Ba2 O8 Sr1 V2 (#166), neutral O self-interstitial, 26 atoms per supercell, pure elements as reference | GGA-PBEsol | formation energy E_f 3.32 eV
TiPd14Sn (P4/mmm), neutral Pd vacancy (site 2 of 5), 32-atom cell, from the pure elements | GGA-PBEsol | formation energy E_f 1.41 eV
Ge2 Mo3 Si1 Ti3 (#157), neutral vacant Ge site, 27 atoms per supercell, pure elements as reference | GGA-PBEsol | formation energy E_f 3.33 eV
Cu2 Sc1 Si2 (#139), neutral vacant Si site, 25 atoms per supercell, pure elements as reference | GGA-PBEsol | formation energy E_f 2.00 eV
NbSe2ICl (P-1), neutral Cl vacancy, 30-atom cell, from the pure elements | HSE06+D3(BJ) (remark: doubtful: it includes the strain energy of another functional's geometry) | formation energy E_f 2.99 eV
Y2Co4Si3P (P4mm), neutral Si vacancy (site 3 of 3), 40-atom cell, from the pure elements | HSE (remark: doubtful: it includes the strain energy of another functional's geometry) | formation energy E_f 2.95 eV
Ni1 Pd1 Zn5 (#123), neutral Zn self-interstitial, 28 atoms per supercell, pure elements as reference | rVV10 (remark: doubtful: it includes the strain energy of another functional's geometry) | formation energy E_f 0.04 eV
F6 Sn1 Ti1 (#15), neutral Sn antisite on the Ti site, 48 atoms per supercell, pure elements as reference | r²SCAN | formation energy E_f 4.81 eV
Ga4Al6P5Sb5 (P1), neutral Al vacancy (site 4 of 6), 40-atom cell, from the pure elements | GGA-PBEsol (remark: doubtful) | formation energy E_f 1.97 eV
Ca2Pd3Au (R-3m), neutral C interstitial, 24-atom cell, from the pure elements | HSE (remark: doubtful: it includes the strain energy of another functional's geometry) | formation energy E_f 2.55 eV
Pd6CuGa (P4/mmm), neutral Ga-on-Cu antisite, 32-atom cell, from the pure elements | r²SCAN | formation energy E_f -1.45 eV
Zr2MoSi2 (P4/mbm), neutral Mo vacancy, 30-atom cell, from the pure elements | r²SCAN | formation energy E_f 2.41 eV
Se2 Te1 Y4 (#166), neutral Se self-interstitial, 28 atoms per supercell, pure elements as reference | rev-vdW-DF2 (remark: doubtful: it includes the strain energy of another functional's geometry) | formation energy E_f -3.34 eV
Ge6 Ru7 Zr4 (#229), neutral Ru antisite on the Ge site, 34 atoms per supercell, pure elements as reference | GGA-PBEsol | formation energy E_f 1.78 eV
Co7Ge2Si2 (P-6m2), neutral Co vacancy (next to 5 Co, 3 Ge and 3 Si), 33-atom cell, from the pure elements | r²SCAN | formation energy E_f 1.02 eV
MgZn3Si2O8 (C2), neutral Si vacancy, 28-atom cell, from the pure elements | HSE (remark: doubtful: it includes the strain energy of another functional's geometry) | formation energy E_f 14.75 eV